Simulation summary

When the (11-20) surface of MgSnCTe (R3m) (7.8 Å film) is calculated with PBE, the surface energy per unit area is 0.4 J/m².
We ran SevenNet-0 (machine-learned potential) on the (110) surface of Sc4AlN5 (I4/mmm) (8.8 Å film) and found that its surface energy per unit area is 0.9 J/m².
We ran EAM (force field) on the (010) surface of CoFe (Cmmm) (4.0 Å film) and found that its surface energy per unit area is 1.8 J/m².
We ran SevenNet-0 (machine-learned potential) on the (010) surface of diniobium pentoxide (Pmmn, no. 59) (6.4 Å thick film) and found that its surface energy per unit area is 0.6 J/m².
We ran MS2 on the (11-20) surface of lithium gallium diselenide (R3m, no. 160) (10.1 Å thick film) (remark: doubtful: it includes the strain energy of another functional's geometry) and found that its surface energy per unit area is 0.3 J/m².
When the (11-20) surface of ordered Cd$_{0.25}$Hg$_{0.25}$Zn$_{0.5}$S (P3m1, no. 156) (6.0 Å thick film) is calculated with vdW-DF-cx (remark: doubtful: it includes the strain energy of another functional's geometry), the surface energy per unit area is 0.6 J/m².
We ran PET-MAD-S 1.6 (machine-learned potential) on the (11-20) surface of MgPbSeTe (R3m, no. 160) (4.3 Å thick film) and found that its surface energy per unit area is 0.2 J/m².
We ran PBE on the (100) surface of HfNiSi$_2$ (Pmn2$_1$, no. 31) (7.7 Å thick film) (remark: doubtful: it includes the strain energy of another functional's geometry) and found that its surface energy per unit area is 1.3 J/m².
We ran Stillinger-Weber (force field) on the (100) surface of CdHgS2 (Pmn21) (8.5 Å film) and found that its surface energy per unit area is 0.8 J/m².
When the (111) surface of fluorite-type Al$_2$Cu (9.9 Å thick film) is calculated with r2SCAN, the surface energy per unit area is 1.4 J/m².
When the (001) surface of reidite (zirconium(IV) silicate) (I4$_1$/a, no. 88) (7.8 Å thick film) is calculated with PBEsol, the surface energy per unit area is 1.1 J/m².
We ran PBE on the (0001) surface of Pt$_2$Si$_3$ (P6$_3$/mmc, no. 194) (18.1 Å thick film) and found that its surface energy per unit area is 1.1 J/m².
When the (101) surface of Mg$_2$Zn (I4/mmm, no. 139) (6.2 Å thick film) is calculated with PBE, the surface energy per unit area is 0.8 J/m².
When the (010) surface of Rb$_2$Pd$_3$Se$_4$ (Fddd, no. 70) (5.5 Å thick film) is calculated with PBEsol, the surface energy per unit area is 0.7 J/m².
When the (110) surface of sphalerite zinc telluride (8.7 Å thick film) is calculated with SevenNet-l3i5 (machine-learned potential), the surface energy per unit area is 0.2 J/m². In the lab, it shows a surface energy of 0.56 J/m² ((110) face, fracture energy, fracture experiments).
When the (010) surface of ordered W$_{0.75}$Mo$_{0.25}$Si$_2$ (Cmmm, no. 65) (11.8 Å thick film) is calculated with r2SCAN, the surface energy per unit area is 2.6 J/m².